1. cubic SnSi<sub>7</sub> [P-43m, no. 215], using the GeSi<sub>7</sub> cell parameters: PET-OMat-S (machine-learned potential) polycrystalline P-wave velocity 7.243 km/s, transverse elastic wave velocity in the polycrystal 3.969 km/s, Debye temperature from elastic constants 479.3 K
2. ZnHgSeTe [Pmm2]: LDA volume 27.1 Å³/atom
3. RbCuTe [P4/nmm], -0.5% biaxial strain in the (001) plane: GGA-PBE elastic strain energy 0.225 meV per atom, mean biaxial stress (tension positive) -0.209 GPa
4. RbMo2O6 [Fd-3m, #227]: LDA volume 14.7 Å³/atom
5. cubic lead(II) zirconate: AM05 electron effective mass m* 0.27 mₑ
6. tetragonal Sr<sub>2</sub>TiSnO<sub>6</sub> [I4/m, no. 87], uniaxial strain ∥ [001]: +3%: rigid-ion Morse (force field) (remark: doubtful) elastic strain energy 6.200 meV per atom, σ (uniaxial, tension positive) 4.970 GPa
7. rhombohedral BiFe<sub>2</sub>AlO<sub>6</sub> [R3, no. 146]: PBEsol+U largest on-site spin moment 4.277 μB
8. tetragonal AlBP<sub>2</sub> [P-4m2, no. 115]: revPBE volume 16.3 Å³/atom